Computed values

With r2SCAN-D4//ωB97X-D3(BJ), we obtain for the gas-phase dissociative ionization e⁻ + AgCp → Ag + Cp⁺ + 2 e⁻ (remark: not checked against measurements) a thermochemical threshold energy at 0 K of 9.66 eV.
Calculations on the cleavage of the Si–O bond by aqueous F⁻ in the Si(OSiH3)2Cl-OSiH3 cluster model of SiO2 (3 additional explicit water molecules, 1 M etchant, associative mechanism) with r2SCAN-D4/SMD//B3LYP-D4 (remark: this method missed its lab check) yield a Gibbs energy of the reactant complex relative to the separated reactants (25 °C) of 28.3 kJ/mol, a Gibbs energy of the first transition state relative to the separated reactants (Si-F forms, 25 °C) of 34.2 kJ/mol, a Gibbs energy of the intermediate relative to the separated reactants (adduct, 25 °C) of -1.0 kJ/mol, a Gibbs energy of the second transition state relative to the separated reactants (Si-O breaks, 25 °C) of 81.2 kJ/mol and a Gibbs energy of the product complex relative to the separated reactants (25 °C) of 10.1 kJ/mol.
With r2SCAN ΔSCF on r2SCAN+rVV10 geometries, we obtain for a surface Ru atom (bonded to 9 Ru, and to Cl of the adsorbate; 1.2 Å below the adsorbate-free surface's top heavy atom; one of 3 alike) beside reacted SiMe2Cl2 (split into C2H6ClSi (on O and Ru) and Cl (on Ru)) on Ru(0001)-(2×2) with 0.25 ML of O in hcp sites (adsorption density 0.99 nm⁻²) (remark: its lab check passed, but had no case like this; other products may be lower) a core-level Ru 3d5/2 binding energy (from the Fermi level, calibrated to one measured line) of 279.64 eV, a core-level Ru 3d5/2 binding-energy shift (relative to the substrate's own line) of -0.35 eV, an initial-state part of the Ru 3d5/2 shift (relative to the substrate's own line) of -0.29 eV and a final-state (screening) part of the Ru 3d5/2 shift (relative to the substrate's own line) of -0.06 eV.
With LC-ωPBE-D3(BJ)/SMD//B3LYP-D4, we obtain for the reaction of HF(aq) with the low-k SiOCH model cluster Si(OSiH3)2(CH3)-OSiH3 that cleaves the Si–O bond (3 additional explicit water molecules, 1 M etchant, associative mechanism) (remark: this method missed its lab check; in ωB97M-V/SMD it lies below a neighboring minimum, so is no barrier from that side) a Gibbs energy of the second transition state relative to the separated reactants (Si-O breaks and H transfer, 25 °C) of 64.4 kJ/mol.
With RPBE-D3//r2SCAN+rVV10, we obtain for HNMe2 adsorbed on aminated monoclinic HfO2(001), with 3.8 bridging NH2 and 3.8 bridging OH per nm² (undissociated, 0.95 molecules/nm²) (remark: not checked against measurements; the surface is metastable, as it has a lower form) an adsorption energy (negative if bound) of -0.70 eV.
With LAK + Boltzmann transport with a constant mean free path, we obtain for Pt3Al [P4/mbm] (r2SCAN structure) (remark: not checked against measurements) a transverse orbital magnetoresistance Δρ/ρ (averaged over three axes, with field times mean free path at 100 T nm) of 2.7 %, a transverse orbital magnetoresistance Δρ/ρ (averaged over three axes, with field times mean free path at 1000 T nm) of 56 %, a longitudinal orbital magnetoresistance Δρ/ρ (averaged over three axes, with field times mean free path at 100 T nm) of 1.5 % and a longitudinal orbital magnetoresistance Δρ/ρ (averaged over three axes, with field times mean free path at 1000 T nm) of 23 %.
Calculations on a B substitutional on Mg (B_Mg) in MgO (q = -1, B relaxed off-site, no electron–phonon scattering, defect density 1e20 cm⁻³) with r2SCAN + T-matrix and Boltzmann transport (remark: this method missed its lab check on dopants that give free carriers) yield a lattice thermal conductivity at 300 K (with only the defect's mass change) of 51.4 W/(m K).
Calculations on an N DB with three Ga back bonds near the HfO2/(0001) GaN interface (N-face GaN(000-1)/HfO2, interface no. 2, 1.2 Å on the GaN side) with r2SCAN (remark: one site in one model; shallow levels aren't counted) yield a stable charge with the Fermi level at the VBM of GaN of 0.00 e and a stable charge with the Fermi level at the CBM of GaN of -1 e.
Calculations on gaseous TaCl4(dmp)⁻ (doublet, anion of: tetrachloro(3-dimethylaminopropyl)tantalum) with ωB97X-D3(BJ) yield a shortest Ta-Cl distance (center to ligand) of 2.365 Å, a longest Ta-Cl distance (center to ligand) of 2.440 Å, a Ta-C distance (center to ligand) of 2.208 Å, a Ta-N distance of 2.442 Å, a smallest C-Ta-Cl angle of 86 degrees and a largest C-Ta-Cl angle of 157 degrees.
With transition-state theory on rev-vdW-DF2//r2SCAN+rVV10, we obtain for MoF6 adsorbed on wurtzite CoO(0001) with 5.7 bridging OH per nm² (a model of cobalt's native oxide) (1.40 nm² cell) (remark: not checked against measurements; includes a rearrangement of the surface; this method nearly closes the oxide's gap) a Arrhenius activation energy of molecular desorption (250 °C) of 2.53 eV, a log10 of the rate constant of molecular desorption in s⁻¹ (150 °C) of -13.0, a log10 of the rate constant of molecular desorption in s⁻¹ (250 °C) of -7.2, a log10 of the rate constant of molecular desorption in s⁻¹ (350 °C) of -3.3 and a log10 of the rate constant of molecular desorption in s⁻¹ (450 °C) of -0.5.
Calculations on the reaction Co(CO)* → Co* + CO* on Co/Si-terminated CoSi(100) precovered with 9.4 SiCl per nm² (A = 1.17 nm²) with harmonic transition-state theory on rev-vdW-DF2 (remark: this method missed its lab check on clean surfaces' barriers; the layer rearranges into a higher form than its reference, and a lower one may exist; the barrier may be too high, as the path starts above the reactants' lowest state) yield a log10 of the forward rate constant in s⁻¹ (200 °C) of -2.4, a log10 of the forward rate constant in s⁻¹ (300 °C) of 0.6, a log10 of the forward rate constant in s⁻¹ (400 °C) of 2.8 and a log10 of the backward rate constant in s⁻¹ (300 °C, per site at unit coverages) of 2.6.
With B3LYP-D4/C-PCM, we obtain for the second intermediate in the aqueous cleavage of the Si-O bond of SiF3-OSi(OH)2F (a cluster model of SiO2) by water (3 further explicit waters, in pure water, associative path; at this point: adduct) a Si-O distance (bond to the leaving group) of 1.658 Å.